Calculated properties

crystal; system; method; remark; EB, positive when bound, relative to interstitial H 5.0 Å deep in amorphous InGaZnO4, EF at the centre of the amorphous InGaZnO4 gap [eV]
N on O's site with added H near the interface of amorphous SiO2 on amorphous InGaZnO4 (model 2); 1.5 Å from interface 1 on the amorphous InGaZnO4 side; r2SCAN; "one site in one model; the defect moves or rebonds away from this site; an unsure charge correction; not checked against measurements"; 0.20